First-principles data

Within HSE06, platinum incorporated on the silicon sublattice in β-N$_{4}$Si$_{3}$ (charge -1, spin 1/2, about C1 symmetry, nucleus: Si with 4 N at 1.66 to 1.74 Å, 3.11 Å from the atom with the most spin) (remark: the isotropic part lacks core polarization) is found to have an isotropic ²⁹Si hyperfine coupling a of -5.71 MHz and an axial ²⁹Si hyperfine coupling b (A∥ = a + 2b) of -0.91 MHz.